First-principles data

At the transition-state theory on r2SCAN+rVV10 level, TiI4 adsorbed on a full inhibitor layer of butanethiol (bound by BuSH → C4H9S* + ½ H2; 5.6 per nm²), less one molecule per cell, on clean (100) surface of TiN (A = 1.78 nm², P = 10 Pa) (remark: not checked against measurements; the reference layer relaxed to a lower form; with estimated vibrations) shows a common logarithm of the fraction of sites occupied by the intact molecule at equilibrium at 400 °C, disregarding reactions of -10.0. At the r2SCAN+rVV10 level, the reaction Ru(EtCp)2 → C14H17Ru* + H* (by C-H scission; Ru(EtCp)2 = bis(ethylcyclopentadienyl)ruthenium) at a full inhibitor layer of butanethiol (bound by BuSH → C4H9S* + ½ H2; 6.1 per nm²), less one molecule per cell, on clean W(110) (in-plane cell area 1.48 nm²) (remark: an unconfirmed saddle; the reference layer relaxed to a lower form) shows a transition-state C–H distance (reacting atoms) of 1.61 Å, a transition-state H–W distance (reacting atoms) of 1.84 Å and a transition-state C–W distance (reacting atoms) of 2.56 Å. At the transition-state theory on optB88-vdW//r2SCAN+rVV10 level, tetrakis(dimethylamido)hafnium adsorbed on a full inhibitor layer of 1,3-diisopropylimidazol-2-ylidene (bound by IiPr → C9H15N2* + ½ H2; 1.9 per nm²), less one molecule per cell, on bare Ru(0001) (1.57 nm² cell, gas at 10 Pa) (remark: not checked against measurements; it binds more strongly between the inhibitors; rates may be too high at low temperature; with estimated vibrations) shows a common logarithm of the fraction of sites occupied by the intact molecule at equilibrium at 250 °C, disregarding reactions of -3.4. At the transition-state theory on optB88-vdW//r2SCAN+rVV10 level, the reaction Mo(PhEt)2 → Mo(PhEt)* + PhEt (Mo(PhEt)2 = bis(ethylbenzene)molybdenum) on bare amorphous HfO2 (1.19 nm² cell, gas at 10 Pa) (remark: r2SCAN+rVV10 missed its lab check on sticking probabilities; a higher saddle may lie on the way; a lower path may exist; an unconfirmed saddle; an upper limit; crowded by its periodic images; one patch of a glass that a learned potential made) shows an Arrhenius activation energy of the reaction from the adsorbed state at 250 °C of 1.67 eV and a log10 k_fwd (k_fwd in s⁻¹, adsorbed reactant) at 250 °C of -3.5. At the r2SCAN+rVV10 level, dicarbonyl(cyclopentadienyl)(ethyl)ruthenium adsorbed on a full inhibitor layer of acetic acid (bound by AcOH + OH* → C2H3O2* + H2O; 3.4 per nm²) on a-SiO2 with a surface OH coverage of 4.1 per nm² (in-plane cell area 1.45 nm²) (remark: one patch of a glass that a learned potential made; the slab has a lower form) shows a shortest H–O distance between the molecule and an inhibitor (H in the molecule, O in the inhibitor) of 2.45 Å, a precursor Ru height relative to the top of the undisturbed layer (highest heavy atom) of 0.8 Å and a sum of the Bader net atomic charges over the adsorbed molecule of 0.00 e. At the optB88-vdW//r2SCAN+rVV10 level, the reaction [C4H11O3Si]H* + MoO2Cl2 → [C4H11O3Si]MoO2Cl* + HCl at a full inhibitor layer of butyltrihydroxysilane (bound by Si(nBu)(OH)3 → SiC4H11O3* + ½ H2; 5.2 per nm²) on clean Mo(110) (in-plane cell area 1.54 nm²) (remark: not checked against measurements; the reference layer relaxed to a lower form) shows a reaction energy from the separated reactants to the separated products of 0.10 eV. According to transition-state theory on optB88-vdW//r2SCAN+rVV10, tris(dimethylamino)silane adsorbed on a full inhibitor layer of aniline (bound by aniline → C6H6N* + ½ H2; 5.4 per nm²) on clean Cu(111) (A = 1.48 nm², P = 10 Pa) (remark: not checked against measurements; with estimated vibrations) has a common logarithm of the fraction of sites occupied by the intact molecule at equilibrium at 250 °C, disregarding reactions of -9.2. According to rev-vdW-DF2//r2SCAN+rVV10, the reaction [C4H9S]* + CoCp2 → C5H5* + [C4H9S]Co(C5H5) (CoCp2 = bis(cyclopentadienyl)cobalt) at a full inhibitor layer of butanethiol (bound by BuSH → C4H9S* + ½ H2; 6.1 per nm²) on clean Co(0001) (in-plane cell area 1.47 nm²) (remark: not checked against measurements; a structure isn't fully relaxed; an inhibitor lifts off the surface, over an unknown barrier; from a constrained structure, not a true saddle; its electronic state is in doubt) has an activation barrier from the adsorbed state of 4.74 eV. According to transition-state theory on HSE06-D3(BJ)//r2SCAN+rVV10, Mo(CO)6 adsorbed on a full inhibitor layer of trimethoxy(phenyl)silane (bound by SiPh(OMe)3 + H* → SiC8H11O2* + CH4O; 1.8 per nm²), less one molecule per cell, on amorphous Al2O3 with 7.2 OH per nm² (1.11 nm² cell) (remark: not checked against measurements; one patch of a glass that a learned potential made; the slab has a lower form; with estimated vibrations) has an activation energy for molecular desorption from the Arrhenius equation at 250 °C of 0.82 eV, a lg(k_des/s⁻¹), molecular desorption, T = 150 °C of 7.6, a lg(k_des/s⁻¹), molecular desorption, T = 250 °C of 9.5 and a lg(k_des/s⁻¹), molecular desorption, T = 350 °C of 10.8. At the HSE06-D3(BJ)//r2SCAN+rVV10 level, the reaction [C6H5O]* + HfCl4 → Cl* + [C6H5O]HfCl3 at a full inhibitor layer of phenol (bound by phenol → C6H5O* + H*; 1.7 per nm²) on amorphous Si3N4 with 4.3 NH2 and 4.3 NH per nm² (1.16 nm² cell) (remark: not checked against measurements; its edge-sharing tetrahedra may be unusually reactive; one patch of a glass that a learned potential made; the slab has a lower form) shows an ETS − E(separated reactants) of -0.12 eV, an activation barrier from the adsorbed state of 2.11 eV, an E(adsorbed products) − E(separated reactants) of -0.92 eV and a reaction energy from the separated reactants to the separated products of 0.43 eV.